amorphous InGaZnO4, Ga atom (bonded to 4 O; 2.81 Å from the defect) at interstitial H (charge +1; as a hydroxyl; nearest metals Zn at 2.3 Å, Zn at 2.6 Å, Zn at 2.6 Å, Zn at 2.7 Å and Ga at 2.8 Å)
functional: r²SCAN
remark: such values missed their lab check; a learned potential made the glass
quadrupole coupling C_Q of ⁷¹Ga: 10.0 MHz
field-gradient asymmetry η: 0.58